Compound; Space group; Theory; Remark; Result
HfFeGe; P-62m; r²SCAN; -; "high-frequency edge of the phonon DOS 298 cm^-1; phonon band center 176 cm^-1; Debye temperature from the first moment of the phonon density of states 337 K; widest phononic band gap 0 cm^-1; E_ZPE 32.7 meV/atom; specific isochoric heat capacity c_v at T = 298 K 0.228 J/(g K)"
Ag2F8Nb; C2/m, no. 12; r2SCAN+rVV10; "has imaginary modes; may be too low, without LO-TO splitting"; high-frequency edge of the phonon DOS 681 cm^-1